First-principles data

1. cubic Pb2SeTe (space group Fd-3m): DFT-LDA (remark: doubtful: it includes the strain energy of another functional's geometry) total-energy difference E − E(ordered Imma) -15.09 meV/atom
2. orthorhombic SnPtS4 (space group Pma2): GGA-PBEsol total-energy difference E − E(ordered Imma) -14.22 meV/atom, directionally averaged hole effective mass (harmonic mean) 0.869 m0